Within r²SCAN, Cr8Ru5(10-11) (R-3m) (thickness t = 7.9 Å) is found to have a mean NN distance of 2.314 Å, a film thickness (nucleus to nucleus) of 6.966 Å and a minimum interatomic distance of 2.111 Å.
Within r²SCAN, YScAgCu(110) (F-43m) (thickness t = 7.2 Å) is found to have a mean NN distance of 2.861 Å, a film thickness (nucleus to nucleus) of 5.058 Å and a minimum interatomic distance of 2.737 Å.
Within r²SCAN, NbWMo2(110) (F-43m) (thickness t = 4.5 Å) is found to have a mean NN distance of 2.586 Å, a film thickness (nucleus to nucleus) of 2.386 Å and a minimum interatomic distance of 2.549 Å.
Ba2PdO3(001) (Immm) (thickness t = 19.8 Å) was studied in r²SCAN, where its mean NN distance equals 2.260 Å, its film thickness (nucleus to nucleus) equals 17.41 Å and its minimum interatomic distance equals 2.045 Å.
Within r²SCAN, CoAl3(0001) (P6_3/mmc) (thickness t = 15.0 Å) is found to have a mean NN distance of 2.421 Å, a film thickness (nucleus to nucleus) of 13.69 Å and a minimum interatomic distance of 2.376 Å.
Within GGA-PBEsol, a thin film exposing the (110) face of Au3In3Sn2 (approximately 10 Å in thickness, {110}-oriented in the parent tetragonal frame, silver in place of the outermost indium) is found to have a mean NN distance of 2.777 Å, a thickness d from the bottommost to the topmost atom of 8.994 Å and a substituent–host NN distance in the slab of 2.742 Å.
W5Mo4(100) (C2/m) (thickness t = 14.1 Å) was studied in r²SCAN, where its mean NN distance equals 2.678 Å, its film thickness (nucleus to nucleus) equals 12.32 Å and its minimum interatomic distance equals 2.606 Å.
VGe(001) (P2_13) (thickness t = 4.8 Å) was studied in r²SCAN, where its mean NN distance equals 2.395 Å, its film thickness (nucleus to nucleus) equals 3.298 Å and its minimum interatomic distance equals 2.287 Å.
The (110) surface of NbP2 (C2/m) (9.0 Å film) was studied in r²SCAN, where its mean NN distance equals 2.420 Å, its film thickness (nucleus to nucleus) equals 8.204 Å and its minimum interatomic distance equals 2.157 Å.
The (001) surface of AgAl (Fd-3m) (4.0 Å film) was studied in r²SCAN, where its mean NN distance equals 2.781 Å, its film thickness (nucleus to nucleus) equals 1.990 Å and its minimum interatomic distance equals 2.781 Å.
The (101) surface of WCo3Al2 (P4/mmm) (7.9 Å film) was studied in GGA-PBEsol, where its mean NN distance equals 2.411 Å, its film thickness (nucleus to nucleus) equals 7.083 Å and its minimum interatomic distance equals 2.363 Å.
The (010) surface of ScAlO3 (P21/m) (9.7 Å film) was studied in HSE, where its mean NN distance equals 1.821 Å, its film thickness (nucleus to nucleus) equals 8.237 Å and its minimum interatomic distance equals 1.682 Å.
The (10-10) surface of Sc3PdAl3Si2 (P-62m) (5.7 Å film) was studied in r²SCAN, where its mean NN distance equals 2.626 Å, its film thickness (nucleus to nucleus) equals 4.591 Å and its minimum interatomic distance equals 2.551 Å.
Ru2CoCu(11-20) (P-6m2) (thickness t = 5.2 Å) was studied in r²SCAN, where its mean NN distance equals 2.483 Å, its film thickness (nucleus to nucleus) equals 3.751 Å and its minimum interatomic distance equals 2.453 Å.
Within r²SCAN, Ni2ZrGe2(100) (P4/nmm) (thickness t = 7.6 Å) is found to have a mean NN distance of 2.395 Å, a film thickness (nucleus to nucleus) of 6.443 Å and a minimum interatomic distance of 2.267 Å.
An atomically thin sheet of SbBO3 (P-1) (layer count 1) was studied in rVV10, where its mean NN distance equals 1.511 Å, its thickness d from the bottommost to the topmost atom equals 3.841 Å, its a equals 4.603 Å and its b lattice parameter equals 4.825 Å.
Within GGA-PBEsol, a thin film exposing the (100) face of Mn2Ga5 (t ≈ 9 Å, outermost Ga atoms replaced with Al) is found to have a mean NN distance of 2.546 Å, a thickness d from the bottommost to the topmost atom of 8.117 Å and a substituent–host NN distance in the slab of 2.514 Å.
Mo4BSi(101) (P4/mcc) (thickness t = 7.4 Å) was studied in r²SCAN, where its mean NN distance equals 2.318 Å, its film thickness (nucleus to nucleus) equals 6.160 Å and its minimum interatomic distance equals 2.002 Å.
BaMg3(110) (Fm-3m) (thickness t = 5.5 Å) was studied in r²SCAN, where its mean NN distance equals 3.183 Å, its film thickness (nucleus to nucleus) equals 4.393 Å and its minimum interatomic distance equals 3.044 Å.
YCuSe2(11-20) (P3m1) (thickness t = 6.1 Å) was studied in HSE, where its mean NN distance equals 2.488 Å, its film thickness (nucleus to nucleus) equals 4.432 Å and its minimum interatomic distance equals 2.347 Å.
The (110) surface of TaTcIrAl (F-43m) (13.1 Å film) was studied in r²SCAN, where its mean NN distance equals 2.627 Å, its film thickness (nucleus to nucleus) equals 11.15 Å and its minimum interatomic distance equals 2.561 Å.
Within GGA-PBEsol, WMn2Si(110) (Fm-3m) (thickness t = 6.1 Å) is found to have a mean NN distance of 2.440 Å, a film thickness (nucleus to nucleus) of 4.250 Å and a minimum interatomic distance of 2.412 Å.
Within r²SCAN+rVV10, an atomically thin sheet of SnZnS2 (P6_3mc) (3 layers thick) is found to have a mean NN distance of 2.430 Å, a thickness d from the bottommost to the topmost atom of 19.84 Å and a mean interlayer d-spacing of 7.650 Å.
Within r²SCAN, the (100) surface of CaRh2GaSi (I4mm) (4.1 Å film) is found to have a mean NN distance of 2.471 Å, a film thickness (nucleus to nucleus) of 2.493 Å and a minimum interatomic distance of 2.293 Å.
Within r²SCAN, Ta2VO6(11-20) (P-31m) (thickness t = 5.2 Å) is found to have a mean NN distance of 1.891 Å, a film thickness (nucleus to nucleus) of 4.689 Å and a minimum interatomic distance of 1.851 Å.
BiTeS(001) (C2/m) (thickness t = 11.3 Å) was studied in GGA-PBEsol, where its mean NN distance equals 2.601 Å, its film thickness (nucleus to nucleus) equals 8.347 Å and its minimum interatomic distance equals 2.524 Å.
BaNi2Si(11-20) (R-3m) (thickness t = 12.0 Å) was studied in r²SCAN, where its mean NN distance equals 2.511 Å, its film thickness (nucleus to nucleus) equals 11.37 Å and its minimum interatomic distance equals 2.284 Å.
Within HSE, KTlS(100) (P2_1/m) (thickness t = 22.2 Å) is found to have a mean NN distance of 2.927 Å, a film thickness (nucleus to nucleus) of 20.17 Å and a minimum interatomic distance of 2.779 Å.
Within GGA-PBEsol, the (101) surface of Zr4Ag (I4/m) (3.6 Å film) is found to have a mean NN distance of 2.669 Å, a film thickness (nucleus to nucleus) of 2.643 Å and a minimum interatomic distance of 2.579 Å.
KNa2P(100) (Pmmn) (thickness t = 14.7 Å) was studied in HSE, where its mean NN distance equals 2.973 Å, its film thickness (nucleus to nucleus) equals 12.54 Å and its minimum interatomic distance equals 2.746 Å.
Within r²SCAN+D3(BJ), an atomically thin sheet of 2H-tin disulfide (P-3m1) (3 layers thick) is found to have a mean NN distance of 2.569 Å, a thickness d from the bottommost to the topmost atom of 14.87 Å and a mean interlayer d-spacing of 5.971 Å.
TaW2Mo(010) (Imm2) (thickness t = 9.0 Å) was studied in r²SCAN, where its mean NN distance equals 2.704 Å, its film thickness (nucleus to nucleus) equals 6.793 Å and its minimum interatomic distance equals 2.676 Å.